[RPBE ΔSCF on r2SCAN+rVV10 geometries] bare cubic TaN(100), distorted, Mg atom (bonded to 7 C, and to N of the surface) of intact adsorbed MgCp2, coverage 0.65 per nm² (remark: not checked against measurements; the thin slab distorts; the surface is metastable, as it has a lower form; partly dissociated, with a bond stretched by over 18%; the slab is probably too thin, so it may be 0.4 eV off): core-level Mg 2p3/2 binding-energy shift (relative to Mg bonded to 10 C in gaseous MgCp2, after adding the adsorbate-free surface's work function) = -1.95 eV